[HSE06 + spin-orbit coupling] tetragonal ZnP4 (zinc tetraphosphide) in P4_12_12, conduction electrons: thermopower at 300 K for a doping level of 1e+18 cm⁻³ = -611 μV K⁻¹, thermopower at 300 K for a doping level of 1e+19 cm⁻³ = -413 μV K⁻¹, thermopower at 300 K for a doping level of 1e+20 cm⁻³ = -223 μV K⁻¹, thermopower at 300 K for a doping level of 1e+21 cm⁻³ = -79 μV K⁻¹
[HSE06 + spin-orbit coupling] orthorhombic Ca4N2S in Cmcm, holes: thermopower at 300 K for a doping level of 1e+18 cm⁻³ = 597 μV K⁻¹, thermopower at 300 K for a doping level of 1e+19 cm⁻³ = 400 μV K⁻¹, thermopower at 300 K for a doping level of 1e+20 cm⁻³ = 210 μV K⁻¹, thermopower at 300 K for a doping level of 1e+21 cm⁻³ = 68 μV K⁻¹
[r2SCAN + spin-orbit coupling] Lu2Ge2O7 in C2/m, holes (remark: The holes are so heavy that they may hop rather than move in bands, which the calculation assumes): thermopower at 300 K for a doping level of 1e+18 cm⁻³ = 746 μV K⁻¹, thermopower at 300 K for a doping level of 1e+19 cm⁻³ = 548 μV K⁻¹, thermopower at 300 K for a doping level of 1e+20 cm⁻³ = 351 μV K⁻¹, thermopower at 300 K for a doping level of 1e+21 cm⁻³ = 161 μV K⁻¹
[HSE06 + spin-orbit coupling] MgSeO3·2H2O in P21/c, holes (remark: The holes are so heavy that they may hop rather than move in bands, which the calculation assumes): thermopower at 300 K for a doping level of 1e+18 cm⁻³ = 698 μV K⁻¹, thermopower at 300 K for a doping level of 1e+19 cm⁻³ = 500 μV K⁻¹, thermopower at 300 K for a doping level of 1e+20 cm⁻³ = 305 μV K⁻¹, thermopower at 300 K for a doping level of 1e+21 cm⁻³ = 132 μV K⁻¹